r2SCAN, with HSE06's ε∞ predicts that hexagonal Y₃NiBS₇ [P6₃, no. 173] has a highest vibration at Γ, with the longitudinal shift of 634 cm⁻¹.